1. In-doped 3C-SiC (F-43m) with 3.12% of the Si sites substituted (1.5×10²¹ cm⁻³), periodically doped with neutral impurities, r2SCAN cell parameters from before doping, excluding SOC: LAK on r2SCAN geometries (remark: not checked against measurements; its carriers are neither clearly free nor bound) total moment μ_tot per dopant 0.88 μ_B, magnetisation projected onto the In atom 0.07 μ_B, magnetic moment on the nearest neighbors of In 0.24 μ_B
2. gas-phase reaction MoH2Cp2 + Si(OSiH3)3 → MoHCp2 + SiH(OSiH3)3, second reactant: a molecular model of an E′ centre, which is a threefold Si with an unpaired electron; surface modeled: silica: ωB97X-D3(BJ) first reactant's reacting Mo–H bond length 1.67 Å, Mo-H Mayer BO (reacting bond, reactant 1) 0.84, Mo partial charge in the first reactant (Hirshfeld scheme) 0.35 e